Simulation summary

Within SevenNet-0 (machine-learned potential), In5N2PAs2 (Imm2, orthorhombic) is found to have an elastic Debye temperature θD of 220.7 K.
Pd8Si2P (C2/m, monoclinic) was studied in PBEsol, where its elastic Debye temperature θD equals 282.2 K.
Ga2InAs2Sb (Cm, monoclinic) was studied in PET-OMat-S (machine-learned potential), where its elastic Debye temperature θD equals 258.7 K.
FeSc4Te (C2/c, monoclinic) was studied in PBEsol, where its elastic Debye temperature θD equals 263.6 K.
Within rigid-ion Morse (force field), Al2ZnO4 (Cmcm, orthorhombic) is found to have an elastic Debye temperature θD of 744.2 K.
LaScO3 (P21/m) was studied in PBEsol, where its elastic Debye temperature θD equals 411.2 K.
Within PBEsol, Ni2Ge3O8 (C2/m, monoclinic) is found to have an elastic Debye temperature θD of 548.1 K.
Zn3Mg2SSe4 (R3m, rhombohedral) was studied in PBEsol, where its elastic Debye temperature θD equals 262.2 K.
Within PBEsol, Cd3MgSeTe3 (P3m1, trigonal) is found to have an elastic Debye temperature θD of 164.9 K.
AgCu2Fr3Sb2 (C2/m, monoclinic) was studied in r²SCAN, where its elastic Debye temperature θD equals 93.74 K.
Within PBEsol, Cd5S3Te2 (Imm2) is found to have an elastic Debye temperature θD of 190.1 K.
Within HSE06, Sn2AuAgSb2 (P-4m2, tetragonal) is found to have an elastic Debye temperature θD of 75.27 K.
Within PET-OMAD-S (machine-learned potential), Ba8Cu3Au3Zn2 (Fmm2) is found to have an elastic Debye temperature θD of 135.0 K.
Within PET-MAD-S 1.6 (machine-learned potential), Cd5STe3Se (Cm, monoclinic) is found to have an elastic Debye temperature θD of 214.5 K.
Within PBEsol, ZnAlSbTe (R3m) is found to have an elastic Debye temperature θD of 249.6 K.
HgPb2F6 (Immm, orthorhombic) was studied in PBEsol, where its elastic Debye temperature θD equals 185.1 K.
AgMo5 (P2/m, monoclinic) was studied in PBEsol, where its elastic Debye temperature θD equals 365.2 K.
Within PET-MAD-S 1.6 (machine-learned potential), InAl3P2As2 (Cm) is found to have an elastic Debye temperature θD of 376.7 K.
Within PET-OMat-S (machine-learned potential), Pb4Ca2Se3S3 (Pmmm, orthorhombic) is found to have an elastic Debye temperature θD of 225.5 K.
Within PBEsol, LaYPS (R3m) is found to have an elastic Debye temperature θD of 370.1 K.
Within HSE06, Be2Si2As3P (C2, monoclinic) is found to have an elastic Debye temperature θD of 528.9 K.
Within PBEsol, ScYLa2 (R3m, rhombohedral) is found to have an elastic Debye temperature θD of 204.1 K.
Zn2Fr2Te3 (C2/m, monoclinic) was studied in PBEsol, where its elastic Debye temperature θD equals 120.4 K.
AuCuCs2Br6 (I4/mmm, tetragonal) was studied in PBEsol, where its elastic Debye temperature θD equals 132.2 K.